Hf₇TaC₅ (Cm) was studied in PBEsol, where its D(E) averaged from about 0.4 eV below to about 0.4 eV above E_F equals 0.365 states/eV per atom and its enthalpy of mixing ΔH_mix from the R-3m end members Hf₈C₅ and Ta₈C₅ equals -10.71 meV/atom.